Calculated properties

r²SCAN run on BAs [F-43m], in compression along [110], other stresses relaxed finished: [001] lateral strain at a longitudinal compressive strain of 12% = 2.6 %, [001] lateral strain at a longitudinal compressive strain of 14% = 2.7 %, [001] lateral strain at a longitudinal compressive strain of 16% = 2.8 %, [001] lateral strain at a longitudinal compressive strain of 18% = 2.8 %, [001] lateral strain at a longitudinal compressive strain of 18.5% = 2.6 %, [001] lateral strain at a longitudinal compressive strain of 20% = 2.9 %
r²SCAN run on Rh [#225], under uniaxial tension along [221], all other stress components relaxed (remark: past the first instability in r2SCAN) finished: lateral strain ε_lat parallel to [1-10] at 8.8% axial extension = -1.0 %, lateral strain ε_lat parallel to [1-10] at 10% axial extension = -1.2 %, lateral strain ε_lat parallel to [1-10] at 11.2% axial extension = -1.3 %, lateral strain ε_lat parallel to [1-10] at 12.5% axial extension = -1.4 %